Compound & Case & Theory & Remark & Result \\
\hline
amorphous multicomponent oxide with In, Ga and Zn cations in a mole ratio of 2:1:3 & Zn atom (neighbours O at 1.88, 2.00 and 2.08 Å; H at 1.62 Å; nearest metal In at 2.82 Å; 1.62 Å from the defect) at interstitial H (charge -1; as H on metal; nearest metals Zn at 1.6 Å, In at 1.9 Å, Zn at 2.4 Å, Zn at 2.5 Å and Ga at 2.9 Å) & DFT (r2SCAN) & such values missed their lab check; a learned potential made the glass; usually not the lowest form at this charge & quadrupole coupling C_Q of ⁶⁷Zn -27.7 MHz; field-gradient asymmetry η 0.20 \\
indium zinc oxide (amorphous, 1 In per 5 Zn) & Zn atom (bonded to 3 O; to 5 O without the defect; 3.19 Å from the defect) at an O vacancy holding one H (charge +1; as H on metal; the missing O was bonded to 1 In and 3 Zn; nearest metals In at 2.0 Å, Zn at 2.1 Å, Zn at 2.3 Å, Zn at 3.1 Å and Zn at 3.2 Å) & DFT (r2SCAN) & such values missed their lab check; a learned potential made the glass & quadrupole coupling C_Q of ⁶⁷Zn 53.1 MHz; field-gradient asymmetry η 0.23 \\
amorphous In-Zn oxide (In:Zn = 5:1) & Zn atom (bonded to 4 O at 1.92 to 2.09 Å), defect-free, quenched sample 3 & r2SCAN with semicore states & such values missed their lab check; a learned potential made the glass & quadrupole coupling C_Q of ⁶⁷Zn 24.4 MHz \\
amorphous multicomponent oxide with In, Ga and Zn cations in a mole ratio of 5:1:6 & Zn atom (bonded to 4 O; 2.70 Å from the defect) at interstitial H (charge -1; as a hydroxyl; nearest metals Zn at 2.2 Å, Zn at 2.4 Å, In at 2.5 Å, Zn at 2.7 Å and In at 2.7 Å) & DFT (r2SCAN) & such values missed their lab check; a learned potential made the glass; it may ionize in a larger cell; metals trap two of the electrons, and in HSE06 such forms are almost never as stable as charge +1 & quadrupole coupling C_Q of ⁶⁷Zn 35.9 MHz; field-gradient asymmetry η 0.65 \\